When KScIr5Ge2 in P4/mmm, No. 123 is calculated with r²SCAN, the magnetic moment is 0.00 μB/atom. We ran r²SCAN on Cr11Se18 in P2/m and found that its magnetic moment is 1.10 μB/atom. When Nb4Ge3 in I-43d, No. 220 is calculated with GGA-PBEsol, the magnetic moment is 0.00 μB/atom. We ran r²SCAN on Ba5SrMg2Si4O16 in P3m1, No. 156 and found that its magnetic moment is 0.00 μB/atom. We ran r²SCAN on MnIrSi in Pnma, No. 62 and found that its magnetic moment is 0.00 μB/atom. When Mn2GeC in P6_3/mmc, No. 194 is calculated with r²SCAN, the magnetic moment is 0.00 μB/atom. We ran r²SCAN on Tl2Sr3Mn4O12 in C2/m and found that its magnetic moment is 0.00 μB/atom. When KVO3·H2O in Pna2_1, No. 33 is calculated with r²SCAN, the magnetic moment is 0.00 μB/atom. When Ir3Be2Si in P-3m1, No. 164 is calculated with r²SCAN, the magnetic moment is 0.00 μB/atom. We ran GGA-PBEsol on Cs2Ir2PtGe3 in Cmcm, No. 63 and found that its magnetic moment is 0.00 μB/atom. We ran r2SCAN+rVV10 on Tl3PmCl6 in P2_1/c, No. 14 (remark: 4f moments left out) and found that its magnetic moment is 0.00 μB/atom. We ran r²SCAN on CrRh2 in P6_3/mmc, No. 194 and found that its magnetic moment is 0.00 μB/atom. We ran HSE on Mg3Hf2Ta2N8 in C2/m, No. 12 and found that its magnetic moment is 0.00 μB/atom. When SrCaPb2O6 in Pmn21 is calculated with r²SCAN, the magnetic moment is 0.00 μB/atom. When Hf3Os2AuBi in I4/mmm is calculated with r²SCAN, the magnetic moment is 0.00 μB/atom. When CrTi2O6 in Pmma, No. 51 is calculated with r²SCAN (remark: the magnetic order is undecided), the magnetic moment is 0.22 μB/atom. We ran r²SCAN on MgHfTaN3 in R3m, No. 160 and found that its magnetic moment is 0.00 μB/atom. When Li2GeSe3 in Cc, No. 9 is calculated with r2SCAN+rVV10, the magnetic moment is 0.00 μB/atom. When IrPO4 in Cmcm, No. 63 is calculated with r2SCAN+rVV10, the magnetic moment is 0.00 μB/atom. When RbHfAsS in P2_1/c, No. 14 is calculated with r²SCAN, the magnetic moment is 0.00 μB/atom. When La7Nb16N32 in Pm, No. 6 is calculated with r²SCAN, the magnetic moment is 0.00 μB/atom. When SrCa2F6 in I4/mmm is calculated with r²SCAN, the magnetic moment is 0.00 μB/atom. We ran r²SCAN on LaTcRuSi2 in I-4m2, No. 119 and found that its magnetic moment is 0.00 μB/atom. When K4MgO3 in P-1, No. 2 is calculated with r2SCAN+rVV10, the magnetic moment is 0.00 μB/atom.